DFT results

Experimentally, SiO2 (P3221) has a formation enthalpy of -910.9 kJ/mol (low quartz (α-quartz), 298 K). Calculations on α-quartz SiO2 in #154 with PBEsol+D3(BJ) (remark: doubtful: it includes the strain energy of another functional's geometry) yield a heat of formation of -2.78 eV atom⁻¹.

With GGA-PBEsol, we obtain for a free-standing 2D crystal of InSe a directionally averaged hole effective mass (harmonic mean) of 3.988 mₑ.

With WC, we obtain for Li9PN2 in #166 an electron band mass of 0.36 mₑ.

With GGA-PBEsol, we obtain for the (010) surface of PdAuSn8 in C222 (5.8 Å film) an E_vac − EF of 4.17 eV.

Calculations on AlGa3H12 in R-3m with PET-OMat-S (machine-learned potential) yield a V/N of 12.5 Å³/atom.

Calculations on Zr3TiN2 in #38 with GGA-PBE yield a density of states within about 0.4 eV of the Fermi energy of 0.540 states/eV per atom.

With GGA-PBE, we obtain for a sheet of SiGe3C4 an ionization potential of 4.89 eV.

Experimentally, ZnO (wurtzite, P63mc) has an electron affinity of 4.57 eV (298 K). With HSE06@PBE, we obtain for the ZnO (100) surface in #136 (8.3-Å-thick slab) an electron affinity (EA) of 4.28 eV.

With PBE+D3(BJ), we obtain for MnCo2O6 in #12 a V/N of 10.4 Å³/atom.

With LDA (VWN), we obtain for a free-standing 2D crystal of 2H-WS2 (2 monolayers) an electron band mass of 0.60 mₑ.

Calculations on RuCoAl in Cmcm with GGA-PBEsol yield a heat of formation of -0.16 eV atom⁻¹.

With optB88-vdW, we obtain for B2 ZrRu in #221 a density of states within about 0.4 eV of the Fermi energy of 0.343 states/eV per atom.